DFT results

r2SCAN+rVV10 predicts that Bi4SSeTe4 [#160] (uniaxial [11-20] strain of +2%) has a calculated band gap of 0.3 eV.
PET-MAD-S 1.6 (machine-learned potential) predicts that BaNbS3 [#221] has a volume of 23 Å³ per atom.
r2SCAN meta-GGA gives CoNb [#221] a volume of 15 Å³ per atom.
LC-ωPBE gives ZnMn2SnO6 [R3] (no spin) (remark: doubtful: it includes the strain energy of another functional's geometry) an energy relative to the ferromagnetic start of 2139 meV per Mn atom.
EV93 gives AuAgBr5 [C2/m] (+1.6% biaxial strain in the (100) plane, other dimensions held) a calculated band gap of 0.0 eV.
SCAN gives Nb3Si2 [#127] (under 10 GPa pressure) (remark: doubtful: the average over energy may be far from the value at the Fermi level itself, and can even change the other way) a density of states within about 0.2 eV of the Fermi level of 0.614 states/eV per atom.
PET-OMat-S (machine-learned potential) predicts that RbCd2Zn2As3 [#115] (remark: without LO-TO splitting) has a highest zone-center phonon frequency of 189 cm⁻¹.
r2SCAN meta-GGA predicts that Cu2ZnSiTe2Se2 [#42] (under 8 GPa pressure) has a calculated band gap of 0.5 eV.
HSE06 hybrid DFT predicts that InGa2BP4 [#160] has a volume of 19 Å³ per atom.
PBEsol0 gives BeMg3TeS3 [Amm2] a calculated smallest direct gap of 3.602 eV and a median energy of the optical transitions of 7.912 eV.
r2SCAN meta-GGA predicts that InAl5N6 [#156] (biaxial ε∥ = -3%, (0001) plane) has a hole mass (harmonic mean over directions) of 0.789 m_e and a mean in-plane stress, positive in tension of -14.43 GPa.
PBEsol+SOC predicts that Ba2SrScO6 [#225] has a density of states within about 0.2 eV of the Fermi level of 1.595 states/eV per atom.
vdW-DF-cx gives Ru4NiAl5 [#12] (uniaxial [010] strain of +3%) a calculated band gap of 0.0 eV.
HSE06 hybrid DFT gives W3SiC [Cmcm] a density of states within about 0.2 eV of the Fermi level of 0.514 states/eV per atom.
HSE06 hybrid DFT gives SrPd4O8 [R-3m] a density of states within about 0.4 eV of the Fermi level of 0.579 states/eV per atom.
DFT (PBEsol) predicts that Ca2BiI [#123] has a lattice constant a of 4.573 Å, a lattice constant c of 6.290 Å, a density of 5.252 g/cm³ and a mean distance to the nearest neighbour of 3.145 Å.
HSE06 hybrid DFT gives nickel metavanadate (NiV2O6) [#65] (fixed NiTa2O6 cell) a net magnetic moment of 0.2 μB per atom.
HSE06 hybrid DFT predicts that NaYIn2Br6 [R3] has a formation energy of -1.5 eV per atom.
HSE06+D3(BJ) gives TiNb3S4Se4 [#156] a density of states within about 0.4 eV of the Fermi level of 0.191 states/eV per atom, a spin polarisation near the Fermi level of -51.15 % and a largest spin moment on one atom of 0.566 μB.
DFT-LDA predicts that KNaTlPO4 [#82] (remark: doubtful) has a hole mass (harmonic mean over directions) of 1.437 m_e.
r2SCAN meta-GGA predicts that Ti5Co [#65] has a bulk modulus of 132 GPa.
HSE06 hybrid DFT gives In4NP2As [P-4m2] (Pmm2 order with 57% unlike pairs) a calculated band gap of 0.3 eV.
r2SCAN meta-GGA gives B5PAs2Sb2 [#119] a volume of 15 Å³ per atom.
rVV10 gives MnTaSe3 [#11] a mean distance from the Ta site to its 7 nearest neighbours of 2.731 Å.